Within DFT-r2SCAN, Tm3Co11B4 (#191) is found to have a spin polarisation at Fermi level percent without 4f moments of -34.